Simulation summary

ZrMnRu2 in P4/mmm; r²SCAN; Zr 4d PDOS at E_F (states/eV/Zr atom): 0.23; Mn 3d PDOS at E_F (states/eV/Mn atom): 0.26; Ru 4d PDOS at E_F (states/eV/Ru atom): 0.51
NbTiSi2As2 in P4mm, No. 99; r²SCAN; Ti 3d PDOS at E_F (states/eV/Ti atom): 0.63; Nb 4d PDOS at E_F (states/eV/Nb atom): 0.53; Si 3p PDOS at E_F (states/eV/Si atom): 0.10; As 4s PDOS at E_F (states/eV/As atom): 0.020; As 4p PDOS at E_F (states/eV/As atom): 0.16
Pt3NiLa2P4 in P-4m2, No. 115; r²SCAN; La 5d PDOS at E_F (states/eV/La atom): 0.22; La 4f PDOS at E_F (states/eV/La atom): 0.064; Ni 3d PDOS at E_F (states/eV/Ni atom): 0.66; Pt 5d PDOS at E_F (states/eV/Pt atom): 0.21; P 3p PDOS at E_F (states/eV/P atom): 0.23
TiCrCu4Al2 in P4/mmm; r²SCAN; Ti 3d PDOS at E_F (states/eV/Ti atom): 0.77; Cr 3d PDOS at E_F (states/eV/Cr atom): 0.61; Cu 3d PDOS at E_F (states/eV/Cu atom): 0.090; Al 3p PDOS at E_F (states/eV/Al atom): 0.29
Ir3Rh3Cr2 in P-6m2, No. 187; r²SCAN; Cr 3d PDOS at E_F (states/eV/Cr atom): 0.99; Rh 4d PDOS at E_F (states/eV/Rh atom): 0.86; Ir 5d PDOS at E_F (states/eV/Ir atom): 0.70
BiNi2S in Pmma, No. 51; r2SCAN+rVV10; Ni 3d PDOS at E_F (states/eV/Ni atom): 0.54; Bi 6s PDOS at E_F (states/eV/Bi atom): 0.014; Bi 6p PDOS at E_F (states/eV/Bi atom): 0.61; S 3p PDOS at E_F (states/eV/S atom): 0.27
ZnAgPdMg in F-43m, No. 216; r²SCAN; Pd 4d PDOS at E_F (states/eV/Pd atom): 0.17; Ag 4d PDOS at E_F (states/eV/Ag atom): 0.038; Zn 3d PDOS at E_F (states/eV/Zn atom): 0.005
LuHCl in R-3m; r2SCAN+rVV10; Lu 5d PDOS at E_F (states/eV/Lu atom): 0.39; Lu 4f PDOS at E_F (states/eV/Lu atom): 0.001; H 1s PDOS at E_F (states/eV/H atom): 0.001; Cl 3p PDOS at E_F (states/eV/Cl atom): 0.009